DFT (r2SCAN) predicts that Zr_Ru in a-Ru70Ta30 (mean value over the sites sampled) (remark: not checked against measurements; a learned potential made the glass; some hops differ from the host atom's; only 2 sites gave a value; sites were chosen for an easy hop of the host's atom) has a binding energy of the solute–V_Ru pair at neighbouring sites (positive = bound) of 0.96 eV.

PBEsol on r²SCAN geometries gives Au on Ru's site in amorphous Ru50Zr50 (mean over sites) (remark: not checked against measurements; a learned potential made the glass; sites were chosen for an easy hop of the host's atom) a binding energy of the solute–V_Ru pair at neighbouring sites (positive = bound) of 0.05 eV and a barrier to jump into a neighbouring Ru vacancy of 0.85 eV.

RPBE on r²SCAN geometries gives Bi_Ru in a-Ru80P20 (mean value over the sites sampled) (remark: not checked against measurements; a learned potential made the glass; some hops differ from the host atom's; sites were chosen for an easy hop of the host's atom) a binding energy of the solute–V_Ru pair at neighbouring sites (positive = bound) of 0.91 eV.

DFT (r2SCAN) predicts that Nb_Ru in a-Ru50Ta50 (mean value over the sites sampled) (remark: not checked against measurements; a learned potential made the glass; only 1 site gave a value; sites were chosen for an easy hop of the host's atom) has a binding energy of the solute–V_Ru pair at neighbouring sites (positive = bound) of -0.07 eV.

DFT (r2SCAN) gives In_Ru in a-Ru50Ti50 (mean value over the sites sampled) (remark: not checked against measurements; a learned potential made the glass; sites were chosen for an easy hop of the host's atom) a binding energy of the solute–V_Ru pair at neighbouring sites (positive = bound) of 0.17 eV.

PBEsol on r²SCAN geometries gives Hf_Ru in a-Ru37Ta37N26 (mean value over the sites sampled) (remark: not checked against measurements; a learned potential made the glass; some hops differ from the host atom's; only 1 site gave a value; sites were chosen for an easy hop of the host's atom) a binding energy of the solute–V_Ru pair at neighbouring sites (positive = bound) of -0.39 eV.

RPBE on r²SCAN geometries predicts that Ag_Ru in a-Ru50Ti50 (mean value over the sites sampled) (remark: not checked against measurements; a learned potential made the glass; sites were chosen for an easy hop of the host's atom) has a binding energy of the solute–V_Ru pair at neighbouring sites (positive = bound) of 0.06 eV.